Simulation summary

GGA-PBE run on Ge2ScSb3Se4Te4 (C222, No. 21) (remark: doubtful: the cell and its end members may not have kept one structure) finished: mixing enthalpy with respect to I-4m2 GeSc2Se2Te2 and I-4m2 GeSb2Se2Te2 = 16.90 meV/atom